First-principles data

Compound, Symmetry, Method, net magnetic moment μ [Bohr magnetons per atom]
LiSO₃F (lithium fluorosulfonate), P1, r²SCAN, 0.00
HfIrPd2, P4/mmm, r²SCAN, 0.00
BaPtS, P2₁3, r²SCAN, 0.00
EuNiP, P63/mmc, r²SCAN, 2.20